First-principles data

According to r2SCAN+rVV10, initially bare anatase TiO2(101), after replacing 7.8 O per nm² by 2 Cl each (1.16 nm² cell) (remark: a rebuilt layer, which a real surface needn't reach; from a provisional projection) has a mean ICOHP of the intact back bonds to O before the modification (lifted surface Ti bonded to 2 Cl of the added atoms) of -4.08 eV and a mean ICOHP of the intact back bonds to O after the modification (lifted surface Ti bonded to 2 Cl of the added atoms) of -4.33 eV.
According to GGA-PBEsol, a free-standing 0.49 nm thick (110) film of Co (Fm-3m) (4 atomic layers, 300 K, current along [1-10], by projection on atomic spheres) has a share of the ballistic conductance (layer 1 from the top) of 24.4 % and a share of the ballistic conductance (layer 2 from the top) of 25.6 %.